## GeHfO8Si2 [#71]
PET-MAD-S 1.6+D3(BJ) (machine-learned potential) results
shear modulus (Hill average): 150.6 GPa
Young's modulus (Hill average): 379.3 GPa
Poisson's ratio (Hill average): 0.260
longitudinal speed of sound in a polycrystal: 8.464 km/s
transverse speed of sound in a polycrystal: 4.824 km/s
elastic Debye temperature: 758.8 K